DFT results

compound & case & method & remark & onset energy of the oxygen K-edge NEXAFS spectrum at the 0.25 Mb level [eV] & center of mass of the O K-edge XAS spectrum between 528 and 548 eV [eV] & X-ray absorption peak energy Ep (O K edge, 1st of 3 peaks) [eV] & energy of the 2nd of 3 peaks in the O K-edge XANES [eV] & energy of the 3rd of 3 absorption maxima at the oxygen K edge [eV] \\
\hline
amorphous InGaZnO4 of low density (5.24 g/cm³) & O atom (neighbours Zn at 1.88 Å (which has 4 O), Zn at 2.01 Å (4 O), Zn at 2.09 Å (4 O), In at 2.20 Å (5 O)), defect-free, quenched sample 3, 1 eV broadening, energy scale calibrated to ZnO's measured peak & LAK with a full core hole on r²SCAN geometries & such values missed their lab check; a learned potential made the glass & 531.53 & 538.28 & 535.9 & 540.7 & 543.8 \\